Computed values

Crystal  Method  Remark  Segregation energy from the same defect in bulk CuAl2 (negative if bound) [eV]
diffusion of the pair of substitutional Ti and a vacancy on Al sites along the (112)[1-10] symmetric tilt grain boundary in θ-CuAl2  RPBE  not checked against measurements; the defect's lowest form includes an antisite, and might come apart  -0.52